the dissociation of adsorbed N2H4 into adsorbed NH2NH and H on Rh(211) with 1.7 preadsorbed Cp ligands per nm² (1.78 nm² of surface per periodic cell) was studied in rev-vdW-DF2 (remark: not checked against measurements; the search may have missed a lower arrangement of the layer), where its reaction energy with each species adsorbed separately equals -0.48 eV.
Within RPBE//rev-vdW-DF2, the reaction CH3OH* → CH2OH* + H* on Ir(111) precovered with 1.9 hfac per nm² (1.61 nm² cell, hfac: hexafluoroacetylacetonate) (remark: not checked against measurements) is found to have a reaction energy with each species adsorbed separately of 0.13 eV.